At the v2-sregTM level, Si2HfVN4 in R3m shows an electronic DOS in a window of about ±0.2 eV centered on the Fermi energy of 0.375 states/eV per atom, a spin polarization ratio near the Fermi energy of 8.02 % and a maximum atom-resolved spin moment of 1.064 μ_B. According to AM05+SOC, Cu5PtNi2 in I4/mmm has an electronic DOS in a window of about ±0.2 eV centered on the Fermi energy of 0.824 states/eV per atom. At the DFT (PBEsol) level, Sr2PtNiO6 in R-3 ((11-20) biaxial strain, ε = -0.5%) shows an electronic DOS in a window of about ±0.2 eV centered on the Fermi energy of 0.560 states/eV per atom, an E(ε) − E(0) of 0.432 meV atom⁻¹ and an average in-plane normal stress (+ tensile, − compressive) of -1.073 GPa. According to SOGGA11, Ti3V2 in R-3m has an electronic DOS in a window of about ±0.2 eV centered on the Fermi energy of 1.855 states/eV per atom. According to PBEsol+SOC, Ti2Rh2CoCuAl2 in P-4m2 has an electronic DOS in a window of about ±0.2 eV centered on the Fermi energy of 0.643 states/eV per atom, a maximum atom-resolved spin moment of 0.924 μ_B and a maximum absolute m_orb over all atomic sites of 0.035 μ_B. According to GFN1-xTB (tight binding), Si7C in Pm (+2% biaxial strain in the (100) plane) has an electronic DOS in a window of about ±0.2 eV centered on the Fermi energy of 0.033 states/eV per atom, an E(ε) − E(0) of 8.318 meV atom⁻¹ and an average in-plane normal stress (+ tensile, − compressive) of 3.304 GPa. At the WC level, W2RuPt in Pmmm shows an electronic DOS in a window of about ±0.2 eV centered on the Fermi energy of 0.579 states/eV per atom and an average Fermi velocity of 5.080 10⁵ m/s. According to DFT-LDA, Sc2Cu2Ga in P4/mbm ([110] axis strained uniaxially by +2.4%) (remark: doubtful) has an electronic DOS in a window of about ±0.2 eV centered on the Fermi energy of 0.738 states/eV per atom. At the SG4 level, Ti4Pt5Al in P4/mmm shows an electronic DOS in a window of about ±0.2 eV centered on the Fermi energy of 0.834 states/eV per atom. At the r2SCAN meta-GGA level, Ba2Pd4AuSb3 in P-4m2 shows an electronic DOS in a window of about ±0.2 eV centered on the Fermi energy of 0.482 states/eV per atom. At the MS2 level, Pt in R-3m (+2% biaxial strain in the (0001) plane, other dimensions held) shows an electronic DOS in a window of about ±0.2 eV centered on the Fermi energy of 1.946 states/eV per atom and an average Fermi velocity of 3.287 10⁵ m/s. At the WC level, fcc Pd shows an electronic DOS in a window of about ±0.2 eV centered on the Fermi energy of 2.224 states/eV per atom, an average Fermi velocity of 2.932 10⁵ m/s and an energy relative to bcc of -50.88 meV atom⁻¹. At the TASK level, CdCuZn2Se4 in I-42m shows an electronic DOS in a window of about ±0.2 eV centered on the Fermi energy of 0.618 states/eV per atom. At the r2SCAN+SOC level, Ba2LiAuIn4 in Amm2 shows an electronic DOS in a window of about ±0.2 eV centered on the Fermi energy of 0.457 states/eV per atom. At the DFT (PBEsol) level, Rh in R-3m (at 4.5 GPa) shows an electronic DOS in a window of about ±0.2 eV centered on the Fermi energy of 1.450 states/eV per atom and an average Fermi velocity of 4.186 10⁵ m/s. At the r2SCAN-L level, rock salt ScSb shows an electronic DOS in a window of about ±0.2 eV centered on the Fermi energy of 0.154 states/eV per atom and an average Fermi velocity of 6.379 10⁵ m/s. According to rVV10, In3S4 in C2/m has an electronic DOS in a window of about ±0.2 eV centered on the Fermi energy of 0.207 states/eV per atom. At the WC level, SrRhO3 in P6_3/mmc shows an electronic DOS in a window of about ±0.2 eV centered on the Fermi energy of 0.469 states/eV per atom. At the TASK level, PbMgSe2 in P4/mmm shows an electronic DOS in a window of about ±0.2 eV centered on the Fermi energy of 0.178 states/eV per atom. According to r2SCAN meta-GGA, Sc5In4Ge in P4/mmm ((110) biaxial strain, ε = -3%) has an electronic DOS in a window of about ±0.2 eV centered on the Fermi energy of 0.923 states/eV per atom, an E(ε) − E(0) of 19.32 meV atom⁻¹ and an average in-plane normal stress (+ tensile, − compressive) of -5.033 GPa. According to DFT (PBEsol), CsTmS2 in P6_3/mmc has an electronic DOS in a window of about ±0.2 eV centered on the Fermi energy of 2.134 states/eV per atom, a spin polarization ratio near the Fermi energy of -95.24 % and a maximum atom-resolved spin moment of 1.667 μ_B. At the r2SCAN meta-GGA level, MgLa2CrO6 in R-3 ((0001) biaxial strain, ε = -0.8%) shows an electronic DOS in a window of about ±0.2 eV centered on the Fermi energy of 0.507 states/eV per atom, a spin polarization ratio near the Fermi energy of 100 %, a maximum atom-resolved spin moment of 2.031 μ_B, an E(ε) − E(0) of 1.786 meV atom⁻¹ and an average in-plane normal stress (+ tensile, − compressive) of -2.845 GPa. According to DFT (PBEsol), α-Cr has an electronic DOS in a window of about ±0.2 eV centered on the Fermi energy of 0.694 states/eV per atom and an average Fermi velocity of 5.329 10⁵ m/s. According to DFT (PBEsol), Ti2PdAg in Fm-3m has an electronic DOS in a window of about ±0.2 eV centered on the Fermi energy of 1.599 states/eV per atom, an average Fermi velocity of 2.317 10⁵ m/s, a spin polarization ratio near the Fermi energy of 7.02 % and a maximum atom-resolved spin moment of 0.129 μ_B.